{"compound": "monoclinic ZrO2", "space_group": "P21/c", "system": "Sc on Zr's site next to a vacancy of O, charge 0, spin 1/2, on the O site with 3 Zr at a mean 2.09 Å, about C1 symmetry, nucleus: Zr with 7 O at 2.06 to 2.27 Å, 3.4 Å from the atom with the most spin", "method": "r2SCAN on HSE06 geometries", "remark": "not checked against measurements", "⁹¹Zr quadrupole coupling constant CQ [MHz]": -26.7}